DFT results

formula, space group, case, theory, remark, ΔHf [eV/atom]
VIrNiSi3, "R3m, rhombohedral", -, DFT (r2SCAN), -, -0.49
Ti2In2N, R-3m, -, PET-OMat-S (machine-learned potential), -, -0.85
GeGaBiSe, P3m1, -, r2SCAN+D3(BJ), -, -0.21
ordered Zr0.5Ti0.5SeHBr, "R3m, rhombohedral", superlattice with 1/1 periodicity, DFT (LDA), doubtful: it includes the strain energy of another functional's geometry, -1.24
RuNiAu2, "P4mm, tetragonal", -, RPA@PBEsol, doubtful: it includes the strain energy of another functional's geometry, 0.21
Ti2AgAu, P2/m, 2 + 2 superlattice, DFT (r2SCAN), -, -0.23
NbCoGe, "Pnma, orthorhombic", -, DFT (PBEsol), -, -0.55
Y3ZrIr4, "P4/mmm, tetragonal", -, DFT (PBEsol), -, -0.78
RbCuC2, "P4/mmm, tetragonal", -, DFT (LDA), doubtful: it includes the strain energy of another functional's geometry, 0.55
La2AuZnSi2, "P-6m2, hexagonal", -, DFT (PBEsol), -, -0.76
TiMoS2TeSe, "P3m1, trigonal", superlattice with 2/2 periodicity, rVV10, -, -0.82
Ni2BC, "Amm2, orthorhombic", superlattice with 1/1 periodicity, hybrid DFT (HSE06), -, 0.20